Simulation summary

GGA-PBEsol run on HgTe (P3221) finished: elastic stiffness constant C33 = 56.33 GPa, elastic stiffness constant C44 = 18.33 GPa, VRH Poisson's ratio = 0.296, longitudinal sound velocity vl (polycrystalline) = 2.380 km s⁻¹, isotropic aggregate VS = 1.282 km s⁻¹, Debye temperature from elastic constants = 137.2 K [observed: HgTe (F-43m): Poisson's ratio = 0.35 (290 K, Hill average from single-crystal stiffnesses), longitudinal speed of sound = 2.76 km/s (298 K), Debye temperature = 147.5 K (calorimetric, limit T to 0 K)]
r²SCAN run on AlGa2N3 (#156) finished: elastic stiffness constant C33 = 427.3 GPa, elastic stiffness constant C44 = 100.3 GPa, VRH Poisson's ratio = 0.255, HV (empirical estimate) = 17.88 GPa, longitudinal sound velocity vl (polycrystalline) = 8.320 km s⁻¹, isotropic aggregate VS = 4.773 km s⁻¹
GGA-PBEsol run on chalcopyrite AgAlTe2 finished: elastic stiffness constant C33 = 63.58 GPa, elastic stiffness constant C44 = 24.11 GPa, VRH Poisson's ratio = 0.343, longitudinal sound velocity vl (polycrystalline) = 3.701 km s⁻¹, isotropic aggregate VS = 1.810 km s⁻¹, Debye temperature from elastic constants = 195.3 K
GFN1-xTB (tight binding) run on WNbS2Se2 (#187) finished: elastic stiffness constant C33 = 88.28 GPa, elastic stiffness constant C44 = 7.78 GPa, VRH Poisson's ratio = 0.383
GGA-PBE run on In2GaAlO6 (P-6m2) finished: elastic stiffness constant C33 = 274.4 GPa, elastic stiffness constant C44 = 97.23 GPa, VRH Poisson's ratio = 0.303, longitudinal sound velocity vl (polycrystalline) = 6.826 km s⁻¹, isotropic aggregate VS = 3.630 km s⁻¹, Debye temperature from elastic constants = 532.9 K
GGA-PBE run on InBNP (#156), constrained to the GaBNP lattice finished: elastic stiffness constant C33 = 586.3 GPa, elastic stiffness constant C44 = 4.60 GPa, VRH Poisson's ratio = 0.413
r²SCAN run on rutile-type WO2 finished: elastic stiffness constant C33 = 553.7 GPa, elastic stiffness constant C44 = 160.7 GPa, VRH Poisson's ratio = 0.280
GGA-PBE run on ordered In0.5Al0.5N (#156) finished: elastic stiffness constant C33 = 317.9 GPa, elastic stiffness constant C44 = 62.36 GPa, VRH Poisson's ratio = 0.285, HV (empirical estimate) = 11.41 GPa, longitudinal sound velocity vl (polycrystalline) = 6.878 km s⁻¹, isotropic aggregate VS = 3.769 km s⁻¹
GGA-PBEsol run on Ta2Al3 (#83), constrained to the Ta2Ga3 lattice finished: elastic stiffness constant C33 = 234.3 GPa, elastic stiffness constant C44 = 122.3 GPa
GGA-PBEsol run on TiSiC2 (#156) finished: elastic stiffness constant C33 = 361.4 GPa, elastic stiffness constant C44 = 45.39 GPa, VRH Poisson's ratio = 0.316, longitudinal sound velocity vl (polycrystalline) = 9.127 km s⁻¹, isotropic aggregate VS = 4.738 km s⁻¹, Debye temperature from elastic constants = 698.1 K
GGA-PBEsol run on Cd2ZnSe3 (#156) finished: elastic stiffness constant C33 = 96.09 GPa, elastic stiffness constant C44 = 15.79 GPa, VRH Poisson's ratio = 0.352, longitudinal sound velocity vl (polycrystalline) = 3.782 km s⁻¹, isotropic aggregate VS = 1.806 km s⁻¹, Debye temperature from elastic constants = 203.5 K
PBE+D3(BJ) run on HgI2-type ZnCl2 finished: elastic stiffness constant C33 = 18.20 GPa, elastic stiffness constant C44 = 9.25 GPa, VRH Poisson's ratio = 0.280
r²SCAN run on Al5N4As (#82) finished: elastic stiffness constant C33 = 259.3 GPa, elastic stiffness constant C44 = 144.8 GPa, VRH Poisson's ratio = 0.255, HV (empirical estimate) = 14.76 GPa, longitudinal sound velocity vl (polycrystalline) = 9.078 km s⁻¹, isotropic aggregate VS = 5.207 km s⁻¹
AM05 run on ordered Ga0.5Al0.5Sb (#115) finished: elastic stiffness constant C33 = 81.82 GPa, elastic stiffness constant C44 = 39.46 GPa
r²SCAN+rVV10 run on ordered CaZr0.5Ti0.5O3 (#123) finished: elastic stiffness constant C33 = 363.9 GPa, elastic stiffness constant C44 = 82.15 GPa
r²SCAN run on Al2GaN3 (P3m1) finished: elastic stiffness constant C33 = 398.7 GPa, elastic stiffness constant C44 = 111.4 GPa, VRH Poisson's ratio = 0.247, HV (empirical estimate) = 18.98 GPa, longitudinal sound velocity vl (polycrystalline) = 9.357 km s⁻¹, isotropic aggregate VS = 5.423 km s⁻¹